Calculated properties

[BEEF-vdW] Rh2ZnGe [P4/mmm]: formation energy = -0.47 eV/atom
[HSE06] Ag2Au [I4/mmm], +2% isotropic strain within the (001) plane: calculated band gap = 0.00 eV
[PBEsol] AlInGa2S4Se2 [P1], +2.4% uniaxial strain along [010]: volume = 23.6 Å³/atom
[PBEsol] Mg2Cd2SeTe3 [Fmm2] (remark: without LO-TO splitting): highest zone-center phonon = 271 cm-1